{"compound": "layer of I atoms on the Al-terminated (110) facet of D0₂₃-type ZrAl3", "system": "1.47 nm² cell", "method": "optB88-vdW//rev-vdW-DF2", "remark": "not checked against measurements; the surface itself rearranges", "mean formation energy per adsorbate (6.1 per nm², against I2(g)) [eV]": -1.67, "mean formation energy per adsorbate (6.8 per nm², against I2(g)) [eV]": -1.56}
{"compound": "adsorbed layer of F atoms on Al-terminated Ni2Al3(10-11)", "system": "1.21 nm² cell", "method": "optB88-vdW//rev-vdW-DF2", "remark": "not checked against measurements; the surface itself rearranges; at best metastable in rev-vdW-DF2; may be far too high, as forms that rebuild the surface were set aside", "mean formation energy per adsorbate (16.5 per nm², against F2(g)) [eV]": -4.59}
{"compound": "an adlayer of CN on Al/Cu-terminated η2-CuAl(001) (axes b < c < a)", "system": "1.23 nm² cell", "method": "rev-vdW-DF2", "remark": "not checked against measurements; the surface itself rearranges; at best metastable in rev-vdW-DF2; may be far too high, as forms that rebuild the surface were set aside", "mean formation energy per adsorbate (8.1 per nm², against CH4(g), NH3(g) and H2(g)) [eV]": 2.47, "mean formation energy per adsorbate (10.6 per nm², against CH4(g), NH3(g) and H2(g)) [eV]": 2.82}
{"compound": "adlayer of IrCp on Ir(100)", "system": "1.19 nm² cell", "method": "optB88-vdW//rev-vdW-DF2", "remark": "not checked against measurements", "mean formation energy per adsorbate (0.8 per nm², against Ir(s), CH4(g) and H2(g)) [eV]": 3.88, "mean formation energy per adsorbate (1.7 per nm², against Ir(s), CH4(g) and H2(g)) [eV]": 3.94, "mean formation energy per adsorbate (2.5 per nm², against Ir(s), CH4(g) and H2(g)) [eV]": 4.08, "mean formation energy per adsorbate (3.4 per nm², against Ir(s), CH4(g) and H2(g)) [eV]": 4.12, "mean formation energy per adsorbate (4.2 per nm², against Ir(s), CH4(g) and H2(g)) [eV]": 4.73}
{"compound": "EtCp/Rh(100)", "system": "1.16 nm² cell", "method": "optB88-vdW//rev-vdW-DF2", "remark": "not checked against measurements", "mean formation energy per adsorbate (0.9 per nm², against CH4(g) and H2(g)) [eV]": 4.24, "mean formation energy per adsorbate (1.7 per nm², against CH4(g) and H2(g)) [eV]": 4.27, "mean formation energy per adsorbate (2.6 per nm², against CH4(g) and H2(g)) [eV]": 4.48, "mean formation energy per adsorbate (3.4 per nm², against CH4(g) and H2(g)) [eV]": 4.87}